Computed values

K2PrSmS4 in P2/m / r2SCAN+rVV10 shifted to the HSE06 gap (remark: 4f levels left out) / photon energy hν at the 1 per micron onset of direct absorption: 3.58 eV / calculated absorption onset energy minus bandgap: 0.47 eV / photon energy hν at the 10 per micron onset of direct absorption: 3.71 eV / α at 589 nm (direct transitions only): 0.00 per μm / ideal PCE at 0.5 μm absorber thickness (direct transitions only): 0.9 %
triclinic C20H14S2 in P-1 / r2SCAN+rVV10 shifted to the HSE06 gap / photon energy hν at the 1 per micron onset of direct absorption: 3.12 eV / calculated absorption onset energy minus bandgap: 0.08 eV / photon energy hν at the 10 per micron onset of direct absorption: 3.49 eV / α at 589 nm (direct transitions only): 0.00 per μm / ideal PCE at 0.5 μm absorber thickness (direct transitions only): 2.8 %